Calculated properties

According to r²SCAN+rVV10, C8H14O12Sr2 (P21/c) has a u_rms(Sr) along a at 298 K of 0.100 Å, a root-mean-square displacement of strontium atoms along b at 298 K of 0.104 Å, a root mean square atomic displacement (Sr, ∥ c, 298 K) of 0.093 Å, a u_rms(H) along a at 298 K of 0.180 Å, a root-mean-square displacement of hydrogen atoms along b at 298 K of 0.201 Å and a root mean square atomic displacement (H, ∥ c, 298 K) of 0.186 Å. At the DFT-r2SCAN level, Li2Sn(OH)6 (P21/c) shows a u_rms(O) along a at 298 K of 0.101 Å, a root-mean-square displacement of oxygen atoms along b at 298 K of 0.109 Å, a root mean square atomic displacement (O, ∥ c, 298 K) of 0.105 Å, a u_rms(H) along a at 298 K of 0.159 Å, a root-mean-square displacement of hydrogen atoms along b at 298 K of 0.161 Å and a root mean square atomic displacement (H, ∥ c, 298 K) of 0.158 Å. According to DFT-r2SCAN, magnesium niobate (MgNb2O6) (Pbcn) has a u_rms(Mg) along a at 298 K of 0.076 Å, a root-mean-square displacement of magnesium atoms along b at 298 K of 0.079 Å, a root mean square atomic displacement (Mg, ∥ c, 298 K) of 0.072 Å, a u_rms(Nb) along a at 298 K of 0.062 Å, a root-mean-square displacement of niobium atoms along b at 298 K of 0.062 Å and a root mean square atomic displacement (Nb, ∥ c, 298 K) of 0.059 Å. At the DFT-r2SCAN level, CsK2PdF5 (P4/mbm) shows a root mean square atomic displacement (Cs, ∥ c, 298 K) of 0.147 Å, a Cs RMS displacement ⊥ c at 298 K of 0.133 Å, a root mean square atomic displacement (K, ∥ c, 298 K) of 0.126 Å, a K RMS displacement ⊥ c at 298 K of 0.129 Å, a root mean square atomic displacement (Pd, ∥ c, 298 K) of 0.100 Å and a Pd RMS displacement ⊥ c at 298 K of 0.108 Å. According to r²SCAN+rVV10, tetragonal thallium indium ditelluride has a root mean square atomic displacement (Tl, ∥ c, 298 K) of 0.199 Å, a Tl RMS displacement ⊥ c at 298 K of 0.204 Å, a root mean square atomic displacement (In, ∥ c, 298 K) of 0.108 Å, an In RMS displacement ⊥ c at 298 K of 0.149 Å, a root mean square atomic displacement (Te, ∥ c, 298 K) of 0.129 Å and a Te RMS displacement ⊥ c at 298 K of 0.132 Å. According to DFT-r2SCAN, Ca2Cu3O5 (Cmmm) has a u_rms(Ca) along a at 298 K of 0.081 Å, a root-mean-square displacement of calcium atoms along b at 298 K of 0.082 Å, a root mean square atomic displacement (Ca, ∥ c, 298 K) of 0.082 Å, a u_rms(Cu) along a at 298 K of 0.059 Å, a root-mean-square displacement of copper atoms along b at 298 K of 0.060 Å and a root mean square atomic displacement (Cu, ∥ c, 298 K) of 0.102 Å. At the r²SCAN+rVV10 level, PdSe6Br2 (P-1) shows a u_rms(Br) along a at 298 K of 0.170 Å, a root-mean-square displacement of bromine atoms along b at 298 K of 0.160 Å and a root mean square atomic displacement (Br, ∥ c, 298 K) of 0.146 Å. According to r²SCAN+rVV10, Ca2ZnBiAs (P21/m) has a u_rms(Ca) along a at 298 K of 0.144 Å, a root-mean-square displacement of calcium atoms along b at 298 K of 0.112 Å, a root mean square atomic displacement (Ca, ∥ c, 298 K) of 0.119 Å, a u_rms(Zn) along a at 298 K of 0.120 Å, a root-mean-square displacement of zinc atoms along b at 298 K of 0.122 Å and a root mean square atomic displacement (Zn, ∥ c, 298 K) of 0.157 Å. At the r²SCAN+rVV10 level, CsGdSiS4 (P212121) shows a u_rms(Cs) along a at 298 K of 0.210 Å, a root-mean-square displacement of cesium atoms along b at 298 K of 0.141 Å, a root mean square atomic displacement (Cs, ∥ c, 298 K) of 0.125 Å, a u_rms(Gd) along a at 298 K of 0.100 Å, a root-mean-square displacement of gadolinium atoms along b at 298 K of 0.103 Å and a root mean square atomic displacement (Gd, ∥ c, 298 K) of 0.111 Å. According to r²SCAN+U, SrV3O7 (Pnma) has a u_rms(O) along a at 298 K of 0.119 Å, a root-mean-square displacement of oxygen atoms along b at 298 K of 0.098 Å and a root mean square atomic displacement (O, ∥ c, 298 K) of 0.107 Å. According to DFT-r2SCAN, paolovite (Pd2Sn) has a u_rms(Pd) along a at 298 K of 0.105 Å, a root-mean-square displacement of palladium atoms along b at 298 K of 0.104 Å, a root mean square atomic displacement (Pd, ∥ c, 298 K) of 0.097 Å, a u_rms(Sn) along a at 298 K of 0.104 Å, a root-mean-square displacement of tin atoms along b at 298 K of 0.091 Å and a root mean square atomic displacement (Sn, ∥ c, 298 K) of 0.089 Å. According to r²SCAN+rVV10, ZnGaAlTe4 (I-4) has a root mean square atomic displacement (Te, ∥ c, 298 K) of 0.107 Å and a Te RMS displacement ⊥ c at 298 K of 0.109 Å. At the r²SCAN+U level, Na2NiF5 (C2/c) shows a u_rms(Na) along a at 298 K of 0.128 Å, a root-mean-square displacement of sodium atoms along b at 298 K of 0.139 Å, a root mean square atomic displacement (Na, ∥ c, 298 K) of 0.139 Å, a u_rms(Ni) along a at 298 K of 0.099 Å, a root-mean-square displacement of nickel atoms along b at 298 K of 0.094 Å and a root mean square atomic displacement (Ni, ∥ c, 298 K) of 0.095 Å. At the DFT-r2SCAN level, zinc disulfate (ZnS2O7) (P-1) shows a u_rms(O) along a at 298 K of 0.122 Å, a root-mean-square displacement of oxygen atoms along b at 298 K of 0.123 Å and a root mean square atomic displacement (O, ∥ c, 298 K) of 0.120 Å. According to r²SCAN+rVV10, Cs3Ho2Br9 (R-3c) has a root mean square atomic displacement (Cs, ∥ c, 298 K) of 0.189 Å, a Cs RMS displacement ⊥ c at 298 K of 0.179 Å, a root mean square atomic displacement (Ho, ∥ c, 298 K) of 0.143 Å, a Ho RMS displacement ⊥ c at 298 K of 0.130 Å, a root mean square atomic displacement (Br, ∥ c, 298 K) of 0.174 Å and a Br RMS displacement ⊥ c at 298 K of 0.167 Å. At the DFT-r2SCAN level, DyCuS2 (Pnma) shows a u_rms(Dy) along a at 298 K of 0.089 Å, a root-mean-square displacement of dysprosium atoms along b at 298 K of 0.084 Å, a root mean square atomic displacement (Dy, ∥ c, 298 K) of 0.096 Å, a u_rms(Cu) along a at 298 K of 0.133 Å, a root-mean-square displacement of copper atoms along b at 298 K of 0.139 Å and a root mean square atomic displacement (Cu, ∥ c, 298 K) of 0.118 Å.